Computed values

| crystal | case | theory | remark | initial-state Zn 1s core-level binding energy shift relative to the Zn average in the defect-free film [eV] | initial-state ΔBE(Zn 1s) vs. the same atom without the defect [eV] |
|---|---|---|---|---|---|
| low-density amorphous InGaZnO4 (5.24 g/cm³) | Zn atom (bonded to 3 O and 1 H; to 4 O without the defect; 2.02 Å from the defect) at an O vacancy holding two H (charge +2; as one H on metal and a hydroxyl; the missing O was bonded to 2 Ga and 1 Zn; nearest metals Ga at 1.8 Å, Zn at 2.0 Å, Ga at 2.7 Å, Zn at 3.1 Å and Zn at 3.6 Å) | DFT (r2SCAN) | not checked against measurements; a learned potential made the glass; without the cell's charged background, about 0.2 eV higher per unit of positive charge; with the core hole its sign may differ | 0.44 | 0.57 |